DFT results

crystal; space group; theory; remark; result
F6OsPb; No. 148; MACE-MPA-0 (machine-learned potential); -; "polycrystalline shear modulus in the Voigt-Reuss-Hill approximation 8.49 GPa; polycrystalline Young's modulus (Hill) 20.33 GPa; elastic stiffness constant C11 22.83 GPa; elastic stiffness constant C12 -0.02 GPa; elastic stiffness constant C13 7.67 GPa; elastic stiffness constant C33 27.91 GPa"
AlBGaSb3; No. 20; PET-MAD-S 1.6 (machine-learned potential); -; "polycrystalline shear modulus in the Voigt-Reuss-Hill approximation 43.04 GPa; polycrystalline Young's modulus (Hill) 105.5 GPa; Poisson's ratio from the Hill-averaged bulk and shear moduli 0.225; Vickers hardness HV from an empirical formula 6.500 GPa; longitudinal wave velocity of the polycrystalline aggregate 4.808 km s⁻¹; transverse sound velocity vt of the polycrystalline aggregate 2.863 km s⁻¹"
BeCd2STe2; No. 119; PET-OMAD-S (machine-learned potential); -; "polycrystalline shear modulus in the Voigt-Reuss-Hill approximation 20.58 GPa; polycrystalline Young's modulus (Hill) 54.45 GPa; elastic stiffness constant C11 83.79 GPa; elastic stiffness constant C12 24.07 GPa; elastic stiffness constant C13 43.32 GPa; elastic stiffness constant C33 74.08 GPa"
Ta3W5; No. 25; PET-OMAD-S (machine-learned potential); -; "polycrystalline shear modulus in the Voigt-Reuss-Hill approximation 104.0 GPa; polycrystalline Young's modulus (Hill) 275.0 GPa; Poisson's ratio from the Hill-averaged bulk and shear moduli 0.322; longitudinal wave velocity of the polycrystalline aggregate 4.658 km s⁻¹; transverse sound velocity vt of the polycrystalline aggregate 2.387 km s⁻¹; Debye temperature from elastic constants 311.9 K"
ordered AlTe0.5Se0.5At; No. 2; DFT-LDA; -; "polycrystalline shear modulus in the Voigt-Reuss-Hill approximation 6.57 GPa; polycrystalline Young's modulus (Hill) 17.06 GPa; maximum zone-centre phonon frequency ω_max of the modelled cell 393.5 cm⁻¹; E_mix (ref. AlSeAt and AlTeAt, both C2/m) 3.701 meV/atom; Poisson's ratio from the Hill-averaged bulk and shear moduli 0.299"
AlAu2Zn; No. 8; PET-OMAD-S (machine-learned potential); -; "polycrystalline shear modulus in the Voigt-Reuss-Hill approximation 26.28 GPa; polycrystalline Young's modulus (Hill) 73.49 GPa; Poisson's ratio from the Hill-averaged bulk and shear moduli 0.398; longitudinal wave velocity of the polycrystalline aggregate 3.488 km s⁻¹; transverse sound velocity vt of the polycrystalline aggregate 1.434 km s⁻¹; Debye temperature from elastic constants 192.6 K"
GaLi2Pd; No. 216; PET-OMAD-S (machine-learned potential); -; "polycrystalline shear modulus in the Voigt-Reuss-Hill approximation 27.65 GPa; polycrystalline Young's modulus (Hill) 73.64 GPa; elastic stiffness constant C11 87.72 GPa; elastic stiffness constant C12 65.33 GPa; elastic stiffness constant C44 49.82 GPa; Poisson's ratio from the Hill-averaged bulk and shear moduli 0.331"
Ag2RuSc2; No. 139; PET-OMat-S (machine-learned potential); -; "polycrystalline shear modulus in the Voigt-Reuss-Hill approximation 44.11 GPa; polycrystalline Young's modulus (Hill) 115.5 GPa; elastic stiffness constant C11 165.9 GPa; elastic stiffness constant C12 79.55 GPa; elastic stiffness constant C13 77.06 GPa; elastic stiffness constant C33 122.9 GPa"
ordered In2.5Al0.5N2As; No. 156; PET-MAD-S 1.6 (machine-learned potential); -; "polycrystalline shear modulus in the Voigt-Reuss-Hill approximation 39.51 GPa; polycrystalline Young's modulus (Hill) 104.8 GPa; elastic stiffness constant C11 153.8 GPa; elastic stiffness constant C12 72.21 GPa; elastic stiffness constant C13 67.45 GPa; elastic stiffness constant C33 181.7 GPa"
GeZr2O6; Cm; GGA-PBEsol; -; "polycrystalline shear modulus in the Voigt-Reuss-Hill approximation 47.59 GPa; polycrystalline Young's modulus (Hill) 128.7 GPa; Poisson's ratio from the Hill-averaged bulk and shear moduli 0.352; longitudinal wave velocity of the polycrystalline aggregate 6.330 km s⁻¹; transverse sound velocity vt of the polycrystalline aggregate 3.025 km s⁻¹"
InRh2Ru; No. 225; HSE; doubtful: the cell is unstable against strain in DFT; "polycrystalline shear modulus in the Voigt-Reuss-Hill approximation 70.86 GPa; polycrystalline Young's modulus (Hill) 188.4 GPa; elastic stiffness constant C11 230.5 GPa; elastic stiffness constant C12 160.4 GPa; elastic stiffness constant C44 113.2 GPa; Poisson's ratio from the Hill-averaged bulk and shear moduli 0.329"
ZrGeSiN4; Imma; GGA-PBEsol; -; "polycrystalline shear modulus in the Voigt-Reuss-Hill approximation 127.7 GPa; polycrystalline Young's modulus (Hill) 321.9 GPa; Poisson's ratio from the Hill-averaged bulk and shear moduli 0.260; longitudinal wave velocity of the polycrystalline aggregate 8.459 km s⁻¹; transverse sound velocity vt of the polycrystalline aggregate 4.816 km s⁻¹"
AgAuZr2; No. 123; PET-OMat-S (machine-learned potential); -; "polycrystalline shear modulus in the Voigt-Reuss-Hill approximation 21.54 GPa; polycrystalline Young's modulus (Hill) 60.64 GPa; elastic stiffness constant C11 108.8 GPa; elastic stiffness constant C12 104.2 GPa; elastic stiffness constant C13 107.2 GPa; elastic stiffness constant C33 152.3 GPa"
CrNb8; No. 139; SevenNet-0 (machine-learned potential); -; "polycrystalline shear modulus in the Voigt-Reuss-Hill approximation 8.43 GPa; polycrystalline Young's modulus (Hill) 24.88 GPa; elastic stiffness constant C11 202.7 GPa; elastic stiffness constant C12 149.6 GPa; elastic stiffness constant C13 156.7 GPa; elastic stiffness constant C33 216.2 GPa"
BeCd3Se4; I-42m; PET-MAD-S 1.6 (machine-learned potential); -; "polycrystalline shear modulus in the Voigt-Reuss-Hill approximation 21.56 GPa; polycrystalline Young's modulus (Hill) 57.16 GPa; elastic stiffness constant C11 73.19 GPa; elastic stiffness constant C12 44.88 GPa; elastic stiffness constant C13 46.22 GPa; elastic stiffness constant C33 71.68 GPa"
Hf4AuSnN2; P-6m2; PET-OMat-S (machine-learned potential); -; "polycrystalline shear modulus in the Voigt-Reuss-Hill approximation 70.63 GPa; polycrystalline Young's modulus (Hill) 184.4 GPa; elastic stiffness constant C11 239.0 GPa; elastic stiffness constant C12 105.6 GPa; elastic stiffness constant C13 120.1 GPa; elastic stiffness constant C33 251.2 GPa"
CdMg2S4Sn; No. 160; PET-MAD-S 1.6 (machine-learned potential); -; "polycrystalline shear modulus in the Voigt-Reuss-Hill approximation 38.24 GPa; polycrystalline Young's modulus (Hill) 97.55 GPa; elastic stiffness constant C11 120.1 GPa; elastic stiffness constant C12 44.64 GPa; elastic stiffness constant C13 48.20 GPa; elastic stiffness constant C33 130.6 GPa"
GaInAsSb; Pmm2; GGA-PBEsol; -; "polycrystalline shear modulus in the Voigt-Reuss-Hill approximation 27.13 GPa; polycrystalline Young's modulus (Hill) 69.50 GPa; Poisson's ratio from the Hill-averaged bulk and shear moduli 0.281; Vickers hardness HV from an empirical formula 4.097 GPa; longitudinal wave velocity of the polycrystalline aggregate 3.997 km s⁻¹; transverse sound velocity vt of the polycrystalline aggregate 2.207 km s⁻¹"
AlAsIn2P2; No. 156; PET-MAD-S 1.6 (machine-learned potential); -; "polycrystalline shear modulus in the Voigt-Reuss-Hill approximation 32.47 GPa; polycrystalline Young's modulus (Hill) 83.64 GPa; elastic stiffness constant C11 116.2 GPa; elastic stiffness constant C12 44.49 GPa; elastic stiffness constant C13 36.20 GPa; elastic stiffness constant C33 125.6 GPa"
InO2Pd; No. 194; SevenNet-l3i5 (machine-learned potential); -; "polycrystalline shear modulus in the Voigt-Reuss-Hill approximation 38.99 GPa; polycrystalline Young's modulus (Hill) 106.2 GPa; elastic stiffness constant C11 165.2 GPa; elastic stiffness constant C12 80.88 GPa; elastic stiffness constant C13 98.71 GPa; elastic stiffness constant C33 320.4 GPa"
ordered Ba0.5Sr0.5Zn2; No. 71; PET-OMat-S (machine-learned potential); -; "polycrystalline shear modulus in the Voigt-Reuss-Hill approximation 12.30 GPa; polycrystalline Young's modulus (Hill) 32.46 GPa; Poisson's ratio from the Hill-averaged bulk and shear moduli 0.319; longitudinal wave velocity of the polycrystalline aggregate 3.080 km s⁻¹; transverse sound velocity vt of the polycrystalline aggregate 1.586 km s⁻¹; Debye temperature from elastic constants 175.1 K"
Au6Cu2Zn; No. 2; PET-MAD-S 1.6 (machine-learned potential); -; "polycrystalline shear modulus in the Voigt-Reuss-Hill approximation 26.91 GPa; polycrystalline Young's modulus (Hill) 75.14 GPa; maximum zone-centre phonon frequency ω_max of the modelled cell 175.6 cm⁻¹; Poisson's ratio from the Hill-averaged bulk and shear moduli 0.396; longitudinal wave velocity of the polycrystalline aggregate 3.139 km s⁻¹; transverse sound velocity vt of the polycrystalline aggregate 1.301 km s⁻¹"
HgILiSe; No. 160; GGA-PBEsol; -; "polycrystalline shear modulus in the Voigt-Reuss-Hill approximation 9.02 GPa; polycrystalline Young's modulus (Hill) 24.56 GPa; elastic stiffness constant C11 54.52 GPa; elastic stiffness constant C12 29.83 GPa; elastic stiffness constant C13 17.74 GPa"
Hf4CuGaC2; P-6m2; SevenNet-0 (machine-learned potential); -; "polycrystalline shear modulus in the Voigt-Reuss-Hill approximation 54.36 GPa; polycrystalline Young's modulus (Hill) 142.8 GPa; elastic stiffness constant C11 208.2 GPa; elastic stiffness constant C12 87.15 GPa; elastic stiffness constant C13 95.45 GPa; elastic stiffness constant C33 179.0 GPa"
CaF8Pb3; No. 221; PET-MAD-S 1.6 (machine-learned potential); -; "polycrystalline shear modulus in the Voigt-Reuss-Hill approximation 28.43 GPa; polycrystalline Young's modulus (Hill) 75.76 GPa; maximum zone-centre phonon frequency ω_max of the modelled cell 335.1 cm⁻¹; E_mix (ref. CaF2 and PbF2, both Fm-3m) 14.66 meV/atom; Poisson's ratio from the Hill-averaged bulk and shear moduli 0.332; longitudinal wave velocity of the polycrystalline aggregate 4.061 km s⁻¹"
ReOs; Pmma; PET-OMAD-S (machine-learned potential); -; "polycrystalline shear modulus in the Voigt-Reuss-Hill approximation 188.6 GPa; polycrystalline Young's modulus (Hill) 481.9 GPa; maximum zone-centre phonon frequency ω_max of the modelled cell 204.6 cm⁻¹; ΔE_mix vs. P63/mmc Re and P63/mmc Os -63.30 meV/atom; Poisson's ratio from the Hill-averaged bulk and shear moduli 0.278; longitudinal wave velocity of the polycrystalline aggregate 5.277 km s⁻¹"
Mg3NBi; Pm-3m; GAM; -; "polycrystalline shear modulus in the Voigt-Reuss-Hill approximation 44.96 GPa; polycrystalline Young's modulus (Hill) 109.2 GPa; elastic stiffness constant C11 103.5 GPa; elastic stiffness constant C12 43.98 GPa; elastic stiffness constant C44 59.28 GPa; Poisson's ratio from the Hill-averaged bulk and shear moduli 0.215"
Ag3Nb4; No. 191; MACE-MPA-0 (machine-learned potential); -; "polycrystalline shear modulus in the Voigt-Reuss-Hill approximation 38.94 GPa; polycrystalline Young's modulus (Hill) 106.6 GPa; elastic stiffness constant C11 197.2 GPa; elastic stiffness constant C12 118.7 GPa; elastic stiffness constant C13 91.44 GPa; elastic stiffness constant C33 221.3 GPa"
NiRuSn4; No. 166; PET-OMat-S (machine-learned potential); -; "polycrystalline shear modulus in the Voigt-Reuss-Hill approximation 32.31 GPa; polycrystalline Young's modulus (Hill) 85.85 GPa; elastic stiffness constant C11 119.8 GPa; elastic stiffness constant C12 63.96 GPa; elastic stiffness constant C13 63.26 GPa; elastic stiffness constant C33 129.6 GPa"
AuInZr; No. 216; r²SCAN; -; "polycrystalline shear modulus in the Voigt-Reuss-Hill approximation 55.61 GPa; polycrystalline Young's modulus (Hill) 144.3 GPa; elastic stiffness constant C11 178.2 GPa; elastic stiffness constant C12 89.11 GPa; elastic stiffness constant C44 64.52 GPa"
AsRuSb; No. 31; GGA-PBEsol; -; "polycrystalline shear modulus in the Voigt-Reuss-Hill approximation 96.34 GPa; polycrystalline Young's modulus (Hill) 237.3 GPa; Poisson's ratio from the Hill-averaged bulk and shear moduli 0.231; longitudinal wave velocity of the polycrystalline aggregate 5.599 km s⁻¹; transverse sound velocity vt of the polycrystalline aggregate 3.310 km s⁻¹"
ordered Sc0.5In0.5N; No. 156; PET-OMat-S (machine-learned potential); -; "polycrystalline shear modulus in the Voigt-Reuss-Hill approximation 50.86 GPa; polycrystalline Young's modulus (Hill) 134.8 GPa; elastic stiffness constant C11 212.9 GPa; elastic stiffness constant C12 105.0 GPa; elastic stiffness constant C13 91.21 GPa; elastic stiffness constant C33 166.9 GPa"